Calculated properties

Task: estimate the r2SCAN meta-GGA result for CsMgVO4 (P21/m).
Answer: mean Bader basin volume V_Bader of Cs 39.3 Å³, mean Bader basin volume V_Bader of Mg 5.0 Å³, mean Bader basin volume V_Bader of V 7.7 Å³ and mean Bader basin volume V_Bader of O 19.9 Å³